First-principles data

Q: What does optB88-vdW give for Ag2BiSn (P3m1) (remark: doubtful: it includes the strain energy of another functional's geometry)?
A: The formation enthalpy is 0.13 eV/atom.

Q: What does GGA-PBEsol give for Ni4IrPdGe2 (P-4m2)?
A: The formation enthalpy is -0.24 eV/atom.

Q: What does MACE-MPA-0 (machine-learned potential) give for IrNi6Pd5 (Pmm2)?
A: The formation enthalpy is 0.06 eV/atom.

Task: estimate the HSE result for La4IrSeS2 (P2/m) (remark: doubtful: it includes the strain energy of another functional's geometry).
Answer: formation enthalpy -1.89 eV/atom

Task: estimate the HSE result for Au2CdSe2SiTe2 (Fmm2).
Answer: formation enthalpy -0.24 eV/atom

Task: estimate the HSE result for ScNiGa5 (P4/mmm).
Answer: formation enthalpy -0.49 eV/atom

Q: What does MS2 give for FeLiNbSn (F-43m) (remark: doubtful: it includes the strain energy of another functional's geometry)?
A: The formation enthalpy is -0.21 eV/atom.

Q: What does DFT-LDA give for F6HgMgRb2 (Fm-3m)?
A: The formation enthalpy is -2.85 eV/atom.

Task: estimate the DFT-LDA result for CuFeO3SeSr2 (P4/nmm) (remark: doubtful: it includes the strain energy of another functional's geometry).
Answer: formation enthalpy -1.99 eV/atom

Q: What does r²SCAN+rVV10 give for Br6Ni2Pb (P-31m)?
A: The formation enthalpy is -0.95 eV/atom.

Task: estimate the r²SCAN+D3(BJ) result for 1T-S2Ta.
Answer: formation enthalpy -1.26 eV/atom
In experiments on S2Ta (phase not stated), the formation enthalpy is -354 kJ/mol, or -1.223 eV/atom (298.15 K).

Q: What does GGA-PBEsol give for Hg4S5Sn (R-3m)?
A: The formation enthalpy is -0.17 eV/atom.

Task: estimate the MACE-MPA-0 (machine-learned potential) result for Pb5SSe3Te (I4mm).
Answer: formation enthalpy -0.52 eV/atom

Q: What does HSE give for I4K2Mg (Cmmm)?
A: The formation enthalpy is -1.48 eV/atom.

Task: estimate the GGA-PBEsol result for ordered InP0.5As0.5 (P-3m1) (P-3m1-ordered, unlike-pair fraction 12%).
Answer: formation enthalpy 0.02 eV/atom

Task: estimate the PET-MAD-S 1.6 (machine-learned potential) result for Al4As4BP (Imm2).
Answer: formation enthalpy -0.40 eV/atom

Task: estimate the HSE result for MoN6TaW4 (P-6m2) (remark: doubtful: it includes the strain energy of another functional's geometry).
Answer: formation enthalpy -0.29 eV/atom

Q: What does optB88-vdW give for C10H10AuN2S8 (P-1)?
A: The formation enthalpy is -0.03 eV/atom.

Task: estimate the mBEEF result for SSe6TeW4 (P1) (remark: doubtful: it includes the strain energy of another functional's geometry).
Answer: formation enthalpy -0.35 eV/atom

Task: estimate the HSE result for ordered SrS0.25Se0.75 (P4/mmm).
Answer: formation enthalpy -2.27 eV/atom

Q: What does SevenNet-0+D3(BJ) (machine-learned potential) give for FLaO3Sr2 (P4/nmm)?
A: The formation enthalpy is -3.11 eV/atom.

Task: estimate the PET-OMat-S (machine-learned potential) result for FeCo3Ni2 (Amm2).
Answer: formation enthalpy 0.00 eV/atom

Q: What does GGA-PBEsol give for Ti3Co5 (Cmmm)?
A: The formation enthalpy is -0.38 eV/atom.

Q: What does r²SCAN+rVV10 give for CdAg2C2O6 (P-3)?
A: The formation enthalpy is -1.11 eV/atom.